Computed values

HSE predicts that near-interface V_Ge in a SiO2/Si0.75Ge0.25(110) stack (Si0.75Ge0.25 strained to the Si lattice) (2.9 Å from interface 1 on the Si0.75Ge0.25 side, at a site with 1 Ge and 3 Si nearest neighbours) (remark: one site in one model; the defect moves or rebonds away from this site) has a total spin moment in charge state -3 of 1 Bohr magnetons, a closest Si···Ge approach across the vacancy at charge state -3 of 2.46 Å and a largest Hirshfeld atomic magnetic moment, on Ge, in charge state -3 of 0.19 Bohr magnetons. r2SCAN+rVV10 predicts that an O atom (in C12H10Co2O6; bonded to C; one of 5 alike) of reacted dicobalt hexacarbonyl tert-butylacetylene (rearranged) on OH-terminated m-ZrO2(-111) (4.5 bridging OH nm⁻²) (adsorbed at an areal density of 0.75/nm²) (remark: other products may be lower) has an internuclear distance of the oxygen-carbon bond of 1.15 Å and a height relative to the topmost heavy atom of the surface before adsorption of 1.3 Å.